First-principles data

O₆TaVZr (P4₂nm), temperature: 600 K / r2SCAN+U / lattice thermal conductivity within one 100 nm grain (a): 3.2 W/(m K) / lattice thermal conductivity within one 100 nm grain (b): 3.2 W/(m K) / lattice thermal conductivity within one 100 nm grain (c): 2.8 W/(m K)